Relaxed structures from a DFT study of interstitial O at the perfect basal screw dislocation in AlN (P63mc)

They can include metastable forms and reference structures, such as a clean host or a free molecule. Learned potentials proposed many of the starting structures, and made any amorphous part.

The defect in the dipole's cell (Al288N288O, charge +1, net moment 1 μB), relaxed in r2SCAN:
577
Lattice="16.2484 -14.9327 1.5532 16.1962 14.9327 -1.5536 0 0 12.4276" pbc="T T T"
N 22.72 7.178 -0.613
Al 10.13 7.766 -0.615
Al 22.705 5.291 -0.484
Al 11.926 10.252 -0.477
Al 11.944 5.287 -0.385
N 11.926 7.184 -0.446
Al 15.534 7.769 -0.357
Al 20.925 7.775 -0.447
N 15.535 9.665 -0.372
N 20.937 9.669 -0.442
Al 17.329 10.255 -0.357
N 15.54 4.69 -0.265
N 20.917 4.698 -0.311
Al 17.329 5.284 -0.264
N 17.329 7.18 -0.349
N 17.323 12.151 -0.298
Al 15.531 12.739 -0.291
N 11.928 2.195 -0.152
N 17.317 2.197 -0.08
N 22.57 2.171 -0.113
Al 15.527 2.792 -0.109
Al 20.836 2.801 -0.113
N 15.553 -0.295 0.136
Al 17.338 0.297 0.12
Al 29.048 2.803 0.134
N 20.922 -0.314 0.224
Al 11.956 0.293 0.171
N 3.775 2.2 0.17
N 17.347 -2.784 0.299
Al 15.554 -2.192 0.277
Al 22.69 0.293 0.316
N 11.959 -2.796 0.368
Al 20.937 -2.208 0.393
N 10.197 -0.305 0.362
Al 10.175 -2.188 0.515
Al 7.444 2.79 0.509
N 10.162 -5.273 0.642
Al 22.75 -4.683 0.615
N 22.735 -2.781 0.587
N 7.441 4.686 0.57
Al 25.423 5.264 0.64
N 26.378 -5.263 0.896
O 25.105 2.336 0.911
Al 9.225 5.274 0.946
N 9.213 7.175 0.923
Al 23.638 7.771 0.913
Al 6.534 -4.668 0.952
N 6.523 -2.772 0.97
Al 26.375 -2.173 0.98
N 26.35 -0.255 1.041
N 23.617 4.72 1.079
N 20.022 7.19 1.128
Al 12.837 7.77 1.112
N 12.837 9.666 1.082
Al 20.025 10.259 1.125
N 28.161 -2.778 1.151
Al 4.732 -2.196 1.173
N 9.179 2.192 1.24
N 12.849 4.691 1.198
Al 20.011 5.3 1.237
N 14.632 7.181 1.198
Al 18.225 7.774 1.196
N 18.231 9.668 1.19
Al 14.632 10.253 1.178
N 14.626 12.151 1.245
Al 6.482 0.327 1.3
Al 28.133 0.298 1.312
N 18.225 4.696 1.304
Al 14.639 5.284 1.271
Al 18.228 12.741 1.262
N 4.721 -0.3 1.364
N 31.773 -0.296 1.393
Al 1.118 0.299 1.436
Al 12.839 2.796 1.388
Al 23.408 2.861 1.363
N 14.626 2.198 1.462
N 19.962 2.197 1.476
Al 18.189 2.797 1.466
N 14.635 -12.739 1.639
Al 18.245 -12.136 1.68
N 12.869 -0.3 1.741
N 18.231 -0.3 1.703
Al 14.647 0.297 1.672
Al 20.01 0.299 1.73
N 28.081 2.212 1.664
N 18.257 -10.238 1.828
Al 14.672 -9.649 1.839
N 14.656 -2.785 1.845
Al 18.241 -2.198 1.848
Al 4.685 2.806 1.765
N 12.876 -10.242 1.908
Al 20.049 -9.643 1.917
N 14.657 -7.755 1.911
Al 18.252 -7.164 1.926
N 18.251 -5.27 1.922
Al 14.658 -4.678 1.921
N 20.034 -2.791 1.945
Al 12.863 -2.194 1.894
Al 9.222 0.279 1.907
N 6.438 2.178 1.928
N 20.046 -7.749 2.009
Al 12.868 -7.155 1.989
N 12.864 -5.269 2.007
Al 20.046 -4.687 1.993
N 23.675 -0.276 1.978
N 9.236 -2.776 2.113
Al 23.657 -2.184 2.15
Al 26.386 2.896 2.078
Al 6.505 5.268 2.112
N 9.234 -7.772 2.186
Al 23.667 -7.173 2.223
N 23.672 -5.268 2.188
Al 9.246 -4.673 2.211
N 26.38 4.743 2.162
Al 25.463 -4.674 2.432
N 7.454 -5.263 2.482
N 25.448 -2.765 2.491
Al 7.454 -2.183 2.511
N 10.159 4.687 2.548
N 22.718 7.202 2.506
Al 10.131 7.764 2.489
Al 25.41 0.305 2.645
Al 22.701 5.325 2.642
Al 11.932 10.245 2.627
N 3.822 -2.78 2.726
Al 29.082 -2.191 2.729
N 7.5 -0.289 2.712
Al 11.944 5.286 2.722
N 11.929 7.184 2.659
Al 20.921 7.787 2.664
N 15.536 9.665 2.731
N 20.934 9.678 2.666
Al 17.33 10.255 2.75
N 29.075 -0.288 2.847
Al 10.155 2.801 2.781
N 15.538 4.691 2.844
N 20.92 4.708 2.797
Al 17.327 5.288 2.848
N 17.329 7.183 2.76
Al 15.533 7.77 2.75
N 17.327 12.151 2.807
Al 15.536 12.737 2.813
N 22.597 2.189 2.944
N 2.026 -0.294 2.963
Al 3.809 0.309 2.963
Al 30.867 0.291 2.958
N 11.929 2.195 2.956
N 17.305 2.198 3.041
Al 15.52 2.793 3.004
Al 20.845 2.81 3.002
N 17.339 -12.736 3.205
Al 15.556 -12.141 3.206
N 15.547 -0.296 3.246
Al 17.33 0.298 3.232
Al 29.071 2.798 3.239
N 20.92 -0.308 3.328
Al 11.956 0.293 3.279
N 3.777 2.2 3.274
N 15.565 -10.245 3.374
Al 17.358 -9.647 3.388
N 17.343 -2.785 3.408
Al 15.551 -2.192 3.385
Al 22.68 0.31 3.421
N 20.957 -10.229 3.469
Al 11.98 -9.622 3.493
N 17.35 -7.753 3.47
N 11.957 -7.739 3.549
Al 15.558 -7.161 3.466
N 15.555 -5.269 3.475
Al 17.349 -4.68 3.468
N 11.959 -2.795 3.476
Al 20.938 -2.207 3.498
N 10.197 -0.305 3.469
N 25.373 2.216 3.507
Al 20.957 -7.17 3.579
N 20.959 -5.271 3.561
Al 11.957 -4.685 3.57
Al 10.174 -2.189 3.622
Al 7.445 2.789 3.615
N 22.751 -7.764 3.749
Al 10.155 -7.167 3.726
N 10.16 -5.271 3.747
Al 22.751 -4.68 3.716
N 22.736 -2.776 3.688
N 7.441 4.686 3.677
Al 25.43 5.306 3.767
N 26.382 -5.267 3.999
N 9.214 7.174 4.029
Al 23.638 7.788 4.03
Al 6.533 -4.665 4.059
N 6.523 -2.769 4.077
Al 26.389 -2.198 4.082
Al 9.226 5.273 4.052
N 26.407 -0.307 4.175
N 23.656 4.699 4.169
N 20.023 7.19 4.238
Al 12.84 7.765 4.219
N 12.843 9.659 4.188
Al 20.026 10.26 4.236
N 28.178 -2.791 4.256
Al 4.732 -2.196 4.28
N 9.179 2.191 4.347
Al 23.659 2.795 4.324
N 12.85 4.691 4.306
Al 20.017 5.3 4.35
N 14.635 7.179 4.306
Al 18.227 7.774 4.306
N 18.232 9.668 4.298
Al 14.638 10.247 4.285
Al 6.482 0.326 4.407
Al 28.173 0.283 4.425
N 18.231 4.694 4.412
Al 14.641 5.282 4.381
N 14.639 12.142 4.352
Al 18.229 12.739 4.37
N 4.72 -0.3 4.471
N 31.782 -0.297 4.492
Al 1.125 0.298 4.539
Al 12.839 2.796 4.498
N 14.626 2.198 4.576
N 19.977 2.194 4.582
Al 18.201 2.796 4.575
N 14.647 -12.74 4.736
Al 18.247 -12.136 4.781
N 12.868 -0.299 4.849
N 18.233 -0.3 4.81
Al 14.646 0.297 4.782
Al 20.011 0.298 4.838
N 28.153 2.192 4.77
N 18.258 -10.238 4.932
Al 14.672 -9.646 4.944
Al 4.685 2.805 4.871
N 12.877 -10.243 5.009
Al 20.049 -9.643 5.022
N 14.656 -7.753 5.019
Al 18.252 -7.164 5.032
N 18.251 -5.269 5.029
Al 14.657 -4.678 5.029
N 14.655 -2.785 4.954
N 20.034 -2.791 5.049
Al 12.862 -2.194 5.002
Al 18.242 -2.198 4.954
Al 9.221 0.279 5.014
N 6.438 2.178 5.035
Al 26.393 2.823 4.992
N 20.046 -7.75 5.114
Al 12.866 -7.154 5.097
N 12.864 -5.268 5.116
Al 20.046 -4.687 5.099
N 23.703 -0.29 5.061
N 9.237 -2.775 5.221
Al 23.667 -2.198 5.245
N 26.392 4.699 5.25
Al 6.505 5.267 5.219
N 9.232 -7.741 5.307
Al 23.666 -7.177 5.326
N 23.671 -5.274 5.289
Al 9.248 -4.672 5.319
Al 25.464 -4.689 5.534
N 7.452 -5.251 5.594
N 25.453 -2.786 5.592
Al 7.454 -2.185 5.619
N 22.726 7.177 5.61
Al 10.132 7.759 5.596
Al 25.447 0.273 5.728
N 10.158 4.688 5.655
Al 22.724 5.282 5.731
Al 11.938 10.233 5.733
N 3.824 -2.78 5.836
Al 29.097 -2.208 5.833
N 7.499 -0.29 5.82
Al 11.944 5.285 5.829
N 11.93 7.182 5.767
Al 20.932 7.775 5.773
N 15.539 9.661 5.841
N 20.938 9.67 5.774
Al 10.153 2.801 5.888
N 20.937 4.698 5.9
N 17.333 7.179 5.869
Al 15.537 7.766 5.859
Al 17.333 10.253 5.859
N 17.331 12.148 5.917
Al 15.54 12.732 5.922
N 29.11 -0.31 5.953
N 22.661 2.17 5.984
N 15.545 4.689 5.953
Al 17.336 5.284 5.959
N 2.027 -0.295 6.071
Al 3.81 0.309 6.071
Al 30.89 0.287 6.063
N 11.927 2.195 6.064
Al 15.531 2.791 6.114
Al 20.905 2.8 6.081
N 17.323 2.197 6.153
N 17.351 -12.737 6.307
Al 15.572 -12.141 6.304
Al 17.336 0.298 6.341
Al 29.115 2.795 6.316
N 15.552 -0.295 6.354
N 20.938 -0.312 6.425
Al 11.955 0.293 6.387
N 3.779 2.199 6.382
N 15.568 -10.244 6.477
Al 17.361 -9.647 6.494
N 17.345 -2.784 6.516
Al 15.552 -2.192 6.492
Al 22.702 0.301 6.497
N 25.4 2.19 6.476
N 20.957 -10.229 6.575
Al 11.98 -9.634 6.598
N 17.352 -7.753 6.577
Al 15.56 -7.161 6.573
N 15.557 -5.269 6.582
Al 17.35 -4.679 6.575
N 11.96 -2.794 6.584
Al 20.943 -2.211 6.599
N 10.196 -0.305 6.577
N 11.956 -7.746 6.657
Al 20.956 -7.172 6.685
N 20.958 -5.273 6.667
Al 11.959 -4.683 6.679
Al 10.174 -2.189 6.73
Al 7.443 2.79 6.723
Al 10.16 -7.158 6.839
Al 22.75 -4.689 6.817
N 22.738 -2.788 6.782
N 7.441 4.687 6.785
N 22.751 -7.766 6.856
N 10.162 -5.266 6.859
Al 25.448 5.279 6.854
N 26.386 -5.273 7.106
N 9.215 7.176 7.137
Al 23.643 7.766 7.134
Al 6.534 -4.664 7.171
N 6.523 -2.768 7.187
Al 26.402 -2.23 7.169
N 26.442 -0.341 7.246
Al 9.226 5.274 7.16
N 23.678 4.676 7.273
N 20.031 7.178 7.345
Al 12.84 7.762 7.327
N 12.843 9.656 7.299
Al 20.029 10.254 7.344
N 28.19 -2.805 7.361
Al 4.731 -2.196 7.39
Al 23.7 2.781 7.373
N 12.85 4.692 7.413
N 14.635 7.178 7.413
Al 18.234 7.769 7.413
N 18.235 9.664 7.407
Al 14.639 10.244 7.393
Al 6.481 0.326 7.516
Al 28.209 0.26 7.515
N 9.177 2.192 7.454
N 18.248 4.688 7.521
Al 14.642 5.281 7.486
Al 20.038 5.285 7.456
N 14.64 12.14 7.46
Al 18.229 12.738 7.48
N 4.718 -0.3 7.58
N 31.788 -0.302 7.605
Al 1.129 0.297 7.649
Al 12.839 2.796 7.603
N 14.626 2.198 7.679
N 20.041 2.193 7.688
Al 18.239 2.789 7.681
N 14.684 -12.745 7.836
N 28.234 2.165 7.837
Al 18.251 -12.137 7.888
N 18.25 -0.296 7.915
Al 14.648 0.298 7.889
Al 20.034 0.295 7.94
Al 26.5 2.782 7.913
N 18.259 -10.238 8.039
N 12.87 -0.299 7.956
Al 4.684 2.805 7.98
N 12.887 -10.247 8.113
Al 14.678 -9.646 8.05
Al 20.05 -9.644 8.129
N 14.659 -7.754 8.126
Al 18.253 -7.164 8.139
N 18.253 -5.269 8.136
Al 14.658 -4.679 8.136
N 14.655 -2.786 8.061
Al 12.864 -2.193 8.109
Al 18.248 -2.197 8.06
N 23.705 -0.315 8.15
Al 9.221 0.28 8.122
N 6.437 2.179 8.143
N 20.047 -7.751 8.221
Al 12.867 -7.161 8.203
N 12.864 -5.273 8.224
Al 20.048 -4.687 8.205
N 20.04 -2.789 8.154
N 9.235 -2.776 8.329
Al 23.66 -2.222 8.341
N 26.394 4.642 8.345
Al 6.505 5.269 8.328
N 9.242 -7.762 8.412
Al 23.666 -7.18 8.433
N 23.671 -5.276 8.394
Al 9.246 -4.672 8.427
Al 25.464 -4.697 8.638
N 7.454 -5.266 8.7
N 25.454 -2.791 8.688
Al 7.454 -2.182 8.727
N 22.734 7.151 8.717
Al 10.13 7.764 8.706
Al 25.461 0.176 8.752
N 10.158 4.689 8.763
Al 22.748 5.247 8.85
Al 11.938 10.232 8.843
N 3.824 -2.784 8.944
Al 29.099 -2.215 8.941
N 7.499 -0.288 8.928
Al 11.944 5.287 8.937
N 11.928 7.185 8.875
Al 20.939 7.764 8.878
N 20.942 9.662 8.88
Al 10.153 2.802 8.995
N 20.957 4.682 9.015
N 17.331 7.177 8.972
Al 15.536 7.766 8.965
N 15.536 9.662 8.951
Al 17.331 10.252 8.965
N 17.326 12.148 9.025
Al 15.533 12.734 9.034
N 29.109 -0.317 9.067
N 15.544 4.689 9.057
Al 17.335 5.282 9.059
N 2.025 -0.296 9.184
Al 3.808 0.31 9.181
Al 30.891 0.284 9.173
N 11.927 2.195 9.17
N 17.323 2.194 9.243
N 22.798 2.174 9.179
Al 15.533 2.791 9.213
Al 20.966 2.786 9.205
N 17.359 -12.739 9.417
Al 15.582 -12.143 9.414
Al 17.341 0.296 9.443
N 25.625 2.01 9.382
Al 29.127 2.788 9.419
N 15.556 -0.295 9.458
N 20.955 -0.304 9.53
Al 11.955 0.294 9.493
N 3.776 2.2 9.492
N 15.571 -10.246 9.585
Al 17.363 -9.648 9.601
N 17.348 -2.783 9.62
Al 15.555 -2.192 9.598
Al 22.735 0.283 9.615
N 20.957 -10.229 9.684
Al 11.986 -9.646 9.702
N 17.353 -7.753 9.684
Al 15.561 -7.161 9.68
N 15.558 -5.269 9.689
Al 17.352 -4.679 9.682
N 11.96 -2.795 9.69
Al 20.947 -2.209 9.705
N 10.196 -0.305 9.683
N 11.954 -7.758 9.765
Al 20.955 -7.173 9.792
N 20.957 -5.276 9.774
Al 11.959 -4.683 9.784
Al 10.174 -2.188 9.836
Al 7.443 2.79 9.83
Al 10.162 -7.162 9.942
Al 22.749 -4.695 9.924
N 22.738 -2.799 9.884
N 7.441 4.687 9.892
N 22.752 -7.762 9.965
N 10.163 -5.271 9.964
Al 25.44 5.281 9.962
N 26.381 -5.263 10.218
N 9.213 7.177 10.245
Al 23.642 7.77 10.234
Al 6.536 -4.667 10.274
N 6.524 -2.771 10.293
Al 26.397 -2.254 10.268
N 26.428 -0.356 10.328
Al 9.225 5.275 10.267
N 23.688 4.643 10.419
N 20.025 7.178 10.445
Al 12.838 7.767 10.437
N 12.837 9.663 10.411
Al 20.028 10.255 10.446
N 28.186 -2.804 10.469
Al 4.732 -2.196 10.496
N 12.85 4.692 10.519
N 14.632 7.18 10.519
Al 18.229 7.769 10.516
N 18.233 9.664 10.512
Al 14.633 10.249 10.501
Al 6.481 0.327 10.622
Al 28.193 0.263 10.619
N 9.178 2.192 10.561
N 18.235 4.689 10.622
Al 14.641 5.282 10.591
Al 20.023 5.285 10.552
N 14.625 12.147 10.57
Al 18.228 12.739 10.585
N 4.719 -0.3 10.687
N 31.776 -0.3 10.722
Al 12.84 2.797 10.708
Al 1.12 0.297 10.761
N 14.627 2.198 10.781
N 20.008 2.188 10.767
Al 23.638 2.732 10.792
Al 18.219 2.791 10.772
N 14.691 -12.748 10.947
N 28.211 2.168 10.936
Al 26.511 2.849 10.92
Al 18.246 -12.138 11.001
N 18.248 -0.298 11.02
Al 14.649 0.297 10.993
Al 20.033 0.293 11.044
N 18.257 -10.239 11.148
N 12.87 -0.299 11.062
Al 4.684 2.806 11.088
N 12.888 -10.253 11.221
Al 14.68 -9.648 11.157
Al 20.049 -9.644 11.238
N 14.659 -7.756 11.232
Al 18.253 -7.164 11.247
N 18.253 -5.269 11.243
Al 14.658 -4.679 11.242
N 14.656 -2.786 11.167
Al 12.864 -2.193 11.215
Al 18.248 -2.197 11.167
Al 9.221 0.28 11.228
N 6.437 2.179 11.25
N 20.046 -7.751 11.33
Al 12.868 -7.16 11.309
N 12.865 -5.273 11.328
Al 20.049 -4.687 11.312
N 20.042 -2.789 11.259
N 23.645 -0.341 11.271
N 9.236 -2.777 11.435
N 26.408 4.656 11.441
Al 6.505 5.27 11.434
N 9.242 -7.768 11.512
Al 23.667 -7.172 11.543
N 23.671 -5.264 11.508
Al 9.248 -4.673 11.532
Al 23.637 -2.228 11.455
N 7.456 -5.266 11.804
Al 25.464 -4.68 11.755
N 25.45 -2.759 11.805
Al 7.455 -2.184 11.833
Al 25.411 0.14 11.817
N 25.2 2.037 11.881
N 10.158 4.688 11.869
N 3.823 -2.784 12.048
N 7.499 -0.289 12.034
Al 29.082 -2.201 12.056
Al 10.154 2.802 12.101
N 29.072 -0.299 12.186
N 2.025 -0.296 12.289
Al 3.808 0.31 12.286
Al 30.862 0.292 12.287
N 17.344 -12.738 12.531
Al 15.561 -12.145 12.535
N 15.566 -10.247 12.697
Al 17.359 -9.649 12.71
N 20.957 -10.228 12.791
Al 11.992 -9.632 12.811
N 17.351 -7.754 12.791
Al 15.56 -7.162 12.787
N 15.557 -5.269 12.795
Al 17.351 -4.68 12.788
N 11.957 -7.749 12.87
Al 20.956 -7.17 12.9
N 20.958 -5.271 12.883
Al 11.959 -4.684 12.89
Al 10.159 -7.165 13.049
N 22.751 -7.761 13.072
